With DFT-PBEsol, we obtain for orthorhombic Ba₂CeO₄ [Pbam] a ρ_calc of 6.30 g/cm3. With PySCF (B3LYP, small basis), we obtain for HF with trifluoroacetic acid, 160 °C, 1500 Pa (remark: the pressure is the additive's, beside 1,000 Pa of HF) a proportion of the nitride etch rate attributable to the co-reactant of 0.97, a saddle point energy for additive-assisted oxide etching of 0.11 eV, a log10 nitride ER (nm/min) of -1.20 and a common logarithm of the selectivity for the nitride of 4.69. Calculations on rhombohedral CaZrN₂ [R3̄m] with DFT-HSE06 yield a calculated bandgap energy of 1.40 eV. Calculations on LuBiO4 [P2/m] with r²SCAN+rVV10 yield a mean atomic volume of 14.7 Å³ per atom.